Computed values

underdense amorphous InGaZnO4 of density 5.53 g/cm³, Zn atom (bonded to 5 O at 1.93 to 2.27 Å), defect-free, quenched sample 8
functional: HSE06 on r²SCAN geometries
remark: such values missed their lab check; a learned potential made the glass
nuclear quadrupole coupling constant C_Q of ⁶⁷Zn: -15.7 MHz